Calculations on the (11-20) MgZn2Se3 surface in #156 (film 4.1 angstroms in thickness) with DFT-r2SCAN yield an average nearest-neighbour interatomic distance of 2.388 Å, a height difference between the highest and lowest nuclei in the film of 2.611 Å and a shortest nearest-neighbor distance of 2.354 Å.
With DFT (LDA), we obtain for the (11-20) surface of V2CO in R-3m (5.8 Å film) an average nearest-neighbour interatomic distance of 1.940 Å, a height difference between the highest and lowest nuclei in the film of 4.580 Å and a shortest nearest-neighbor distance of 1.905 Å.
Calculations on the (0 0 1) Cr2TiS4 surface in #12 (film 10.6 angstroms in thickness) with DFT-PBEsol yield an average nearest-neighbour interatomic distance of 2.309 Å, a height difference between the highest and lowest nuclei in the film of 8.006 Å and a shortest nearest-neighbor distance of 2.163 Å.
Calculations on the (0001) InCu3O2 surface in #166 (film 13.0 angstroms in thickness) with DFT-PBEsol yield an average nearest-neighbour interatomic distance of 1.939 Å, a height difference between the highest and lowest nuclei in the film of 10.78 Å and a shortest nearest-neighbor distance of 1.833 Å.